DFT results

Task: estimate the PBEsol result for TiScO3 (Pm-3m) (P = 4 GPa).
Answer: lowest optical phonon frequency at Γ (imaginary shown as negative) -201.1 1/cm

Task: estimate the MACE-MPA-0 (machine-learned potential) result for SnMnCaO4 (Imma).
Answer: isotropic shear modulus μ (Hill approximation) 34.26 GPa and E_Hill 93.90 GPa